Si(100)-(2×1), with one Cl on each dimer atom, MoO2Cl2 adsorbed, 1.18 nm² cell; r2SCAN+rVV10; shortest distance from the molecule's Mo to the surface's Cl: 3.65 Å
surface-chlorinated (-111)-oriented monoclinic HfO2 carrying 2.3 terminally bound and 6.9 bridge-bonded Cl per nm², MoOCl4 adsorbed, 1.31 nm² of surface per supercell; r2SCAN+rVV10 (remark: includes the strain of a crowded layer); shortest distance from the molecule's Mo to the surface's Cl: 3.11 Å; adsorbate net charge from Bader analysis: -0.02 e